{"formula": "B1 CeSb", "xc": "r2SCAN", "relative energy of the zinc-blende form [meV per atom]": 598}
{"formula": "TlI", "sg": "Fm-3m", "xc": "r2SCAN", "relative energy of the zinc-blende form [meV per atom]": 147}
{"formula": "B1 CaPo", "xc": "r2SCAN", "relative energy of the zinc-blende form [meV per atom]": 271}